Computed values

Crystal, Space group, System, Theory, Remark, Result
bare TiN(100), -, "reaction Ru(dmbd)(CO)3 → Ru(CO)3* + dmbd* (Ru(dmbd)(CO)3 = tricarbonyl(2,3-dimethylbutadiene)ruthenium) at a full inhibitor layer of butanal (bound by butanal → C4H7O* + ½ H2; 5.6 per nm²), less one molecule per cell,, 1.78 nm² cell, gas at 10 Pa", transition-state theory on r2SCAN+rVV10, "not checked against measurements; from a constrained structure, not a true saddle; its electronic state is in doubt; the final products' energy is unknown; the inhibitors move aside, over an unknown barrier; with estimated vibrations", "log10 of the net rate per site in s⁻¹, ignoring competing reactions (150 °C) -46.1; log10 of the net rate per site in s⁻¹, ignoring competing reactions (250 °C) -37.9; log10 of the net rate per site in s⁻¹, ignoring competing reactions (350 °C) -32.4"
P substituting for Al at the metastable form of the coincidence interface of IrAl(110) with O-terminated α-quartz SiO2(0001), -, "substituting for Al on the interface plane, one solute atom per 1.27 nm², matched at 10:6 surface cells, rotated by 0°, SiO2 strained by 1.4% and -0.6%", r2SCAN, "not checked against measurements; an idealized interface, with no sites tried inside the SiO2; the partner has distorted; the clean interface may be only metastable; the host has moments that may be an artifact", segregation energy from a substitutional site in bulk IrAl (negative if bound) -2.27 eV
amorphous oxide of Ga and Zn in the atomic ratio 5:1, -, "O atom (bonded to 2 Ga and 2 Zn; 3.18 Å from the defect) at interstitial H (charge -1; as H on metal; nearest metals Ga at 1.7 Å, Ga at 2.0 Å, Ga at 2.5 Å, Zn at 2.9 Å and Ga at 3.1 Å)", r2SCAN, such values missed their lab check; a learned potential made the glass; usually not the lowest form at this charge, quadrupole coupling C_Q of ¹⁷O -4.50 MHz; field-gradient asymmetry η 0.24
wet-chemical oxidation of the Ge-H bond in GeF₃-H with an aqueous H₂O₂ solution, -, "3 extra explicit H2O, [etchant] = 1 M, multistep oxidation pathway", PBE0-D3(BJ)/SMD//B3LYP-D4, this method missed its lab check, "Gibbs energy of the reactant complex relative to the separated reactants (25 °C) 32.9 kJ/mol; Gibbs energy of the first transition state relative to the separated reactants (2 Ge-O bonds form, 25 °C) 52.5 kJ/mol; Gibbs energy of the first intermediate relative to the separated reactants (adduct, 25 °C) 16.3 kJ/mol; Gibbs energy of the second intermediate relative to the separated reactants (adduct, 25 °C) 39.7 kJ/mol; Gibbs energy of the third transition state relative to the separated reactants (H-O forms, Ge-H breaks and O-O breaks, 25 °C) 100.5 kJ/mol; Gibbs energy of the product complex relative to the separated reactants (25 °C) -375.3 kJ/mol"
clean (0001) surface of ruthenium, -, "O atom (in C3NiO3; bonded to C; O-C 1.17 Å; one of 2 alike) of the adsorbed product of the step Ni(CO)4 → Ni(CO)3* + CO*, θ = 0.99 nm⁻²", PBEsol ΔSCF on r2SCAN+rVV10 geometries, not checked against measurements; the product may have lower forms, "core-level O 1s binding-energy shift (relative to O bonded to C in gaseous Ni(CO)4, after adding the adsorbate-free surface's work function) -3.81 eV"
amorphous InGaZnO_x (In/Ga/Zn molar ratio 1/2/1), -, "O atom (bonded to 3 Ga; 3.41 Å from the defect) at interstitial H (charge +1; as a hydroxyl; nearest metals Zn at 2.4 Å, In at 2.6 Å, In at 2.6 Å, Ga at 2.9 Å and Ga at 3.0 Å)", HSE06 on r2SCAN geometries, such values missed their lab check; a learned potential made the glass, quadrupole coupling C_Q of ¹⁷O 5.69 MHz
4H-CSi, P6₃mc, "P(Si)-Nᵢ complex, 4H polytype, charge 0, Cs symmetry, atom: the defect's N, with 1 C, 1 P and 1 Si as neighbours", r2SCAN, -, "on-site force constant (stiffest axis, with all other atoms held) 73.2 eV/Å²; on-site force constant (middle axis, with all other atoms held) 25.7 eV/Å²; on-site force constant (softest axis, with all other atoms held) 4.30 eV/Å²"
gaseous ReO2(NH2), -, name: amidodioxorhenium, ωB97M-V//ωB97X-D3(BJ), -, ground-state spin multiplicity 1
monoclinic HfO₂, -, "point defect Al(Hf), net spin moment: 2 μB for charge +1, 1 μB for charge 0", DD-r2SCAN, the same atoms are lower as another defect; the host itself traps this carrier about as well, transition level above valence band (+1/0) 0.97 eV; transition level below conduction band (+1/0) 5.61 eV
a-InGaZnO₄ (cooling rate 3 K/ps), -, "O atom (of a hydroxyl; neighbours In at 2.12 Å (which has 6 O), In at 2.14 Å (6 O); H at 0.980 Å; 0.98 Å from the defect) at interstitial H (charge +1; as a hydroxyl; nearest metals Ga at 2.5 Å, Ga at 2.5 Å, In at 2.7 Å, In at 2.7 Å and In at 3.0 Å)", r2SCAN ΔSCF, "a learned potential made the glass; without the cell's charged background, about 0.2 eV higher per unit of positive charge", core-level O 1s binding-energy shift (relative to its element's mean in the defect-free film) 1.29 eV
Mo_6 cluster adsorbed on Cu(100), -, "lowest-energy structure found, unreacted with the surface", PBEsol, the same calculation in r2SCAN+rVV10 missed its lab check, binding energy per atom against isolated adatoms (positive if bound) 2.33 eV; energy per atom relative to the bulk metal 1.63 eV; binding energy per atom against free atoms (positive if bound) 5.49 eV; energy to split into adsorbed clusters of 4 and 2 atoms 1.75 eV; energy to split into adsorbed clusters of 3 and 3 atoms 2.70 eV
the reaction MoI3* → MoI2* + I* on Mo(110), -, -, optB88-vdW//rev-vdW-DF2, "the same calculation in rev-vdW-DF2 missed its lab check; a bond is so stretched that an adsorbate may be little more than its pieces; the barrier may be too low, as DFT didn't follow the whole path", activation barrier from the adsorbed reactant 0.13 eV